## monoclinic Ba2La2O5 (No. 12)
PBEsol results
mean electron mass: 0.82 m_e

## rhombohedral CrAlF6 (No. 148)
mBJ results
net moment: 0.38 μB/atom